DFT results

Within PBEsol, Ru at the Cu Σ3 (111)[1-10] symmetric tilt GB (fcc) (one segregated atom for every 0.66 nm² of boundary) (remark: the same calculation in r2SCAN missed its lab check) is found to have a solute binding energy at the most stable site relative to a substitutional site in bulk Cu, negative if bound of 0.05 eV.
Within PBEsol, Mn at the coincidence interface of Cu(111) with Ti(0001) (one solute atom per 0.66 nm², matched at 4:3 surface cells, rotated by 30°, Ti strained by -0.6% and -0.6%) (remark: not checked against measurements; an idealized interface, with no sites tried inside the Ti) is found to have a solute binding energy at the most stable site relative to a substitutional site in bulk Cu, negative if bound of -0.10 eV.
Ag at the coincidence interface of Cu(111) with Ta-terminated WC-type TaN(0001) (one solute atom per 0.66 nm², matched at 4:3 surface cells, rotated by 30°, TaN strained by -0.6% and -0.6%) was studied in PBEsol (remark: not checked against measurements; an idealized interface, with no sites tried inside the TaN), where its solute binding energy at the most stable site relative to a substitutional site in bulk Cu, negative if bound equals -0.03 eV.
manganese at the coherent interface between copper (111) and bilayer hexagonal BN (solute on the most open Cu site, one per 0.66 nm², 1:1 cell match, 0° rotation, BN strain 0.7% and 0.7%) was studied in r2SCAN+rVV10 (remark: not checked against measurements; an idealized interface, with no sites tried inside the BN), where its dopant or impurity segregation energy, bulk Cu substitutional site as zero (negative if trapped) equals -0.09 eV.
S at the Cu/TiN coincidence phase boundary with (111) planes facing each other and N-terminated TiN (1 solute per 0.66 nm², 4:3 surface unit cell match, twist angle 30°, TiN strain -2.4% and -2.4%) was studied in PBEsol (remark: not checked against measurements; an idealized interface, with no sites tried inside the TiN), where its solute binding energy at the most stable site relative to a substitutional site in bulk Cu, negative if bound equals -0.02 eV.
Within PBEsol, Ag dopant at the coincident-lattice interphase boundary between Cu(111) and body-centred cubic Ta(110) (area per solute 0.78 nm², surface cell ratio 14:10, relative rotation 10.2°, residual Ta strain 3.1% / -2.7%) (remark: not checked against measurements; an idealized interface, with no sites tried inside the Ta) is found to have a solute binding energy at the most stable site relative to a substitutional site in bulk Cu, negative if bound of -0.18 eV.
Within r2SCAN, Fe at the Cu(111)/β-Si3N4(0001) coincidence interface (energetically preferred interstitial site, solute coverage of one atom per 0.50 nm², surface unit cells matched 9:1, relative rotation 0°, -0.3% and -0.3% strain on Si3N4) (remark: not checked against measurements; an idealized interface, with no sites tried inside the Si3N4) is found to have a dopant or impurity segregation energy, bulk Cu substitutional site as zero (negative if trapped) of 0.35 eV.
Within r2SCAN, Mg at the Cu(111)‖3C-SiC(111) coincidence interface, SiC being Si-terminated (1 solute per 0.72 nm², 13:9 surface unit cell match, twist angle 13.9°, SiC strain -1.4% and -1.4%) (remark: not checked against measurements; an idealized interface, with no sites tried inside the SiC) is found to have a solute binding energy at the most stable site relative to a substitutional site in bulk Cu, negative if bound of -0.27 eV.